| formula | system | method | remark | result |
|---|---|---|---|---|
| amorphous Al2O3 with 7.2 OH per nm² | reaction O-H* + AlMe2(OiPr) → O-AlMe(OiPr)* + CH4 (AlMe2(OiPr) = isopropoxodimethylaluminium), 1.11 nm² cell | optB88-vdW//r2SCAN+rVV10 | r2SCAN+rVV10 missed its lab check on barriers; one patch of a glass that a learned potential made; the slab has a lower form | apparent activation energy relative to the separated reactants -1.82 eV |
| amorphous SiO2 with 4.1 OH/nm² | dimethylbis(methylcyclopentadienyl)hafnium adsorbed on a full inhibitor layer of (dimethylamino)trimethylsilane (bound by SiMe3(NMe2) + H* → SiC3H9* + C2H7N; 2.8 per nm²), simulation cell cross-section 1.45 nm² | r2SCAN+rVV10 | not checked against measurements; one patch of a glass that a learned potential made; the slab has a lower form | molecular adsorption energy (negative if bound) -0.63 eV |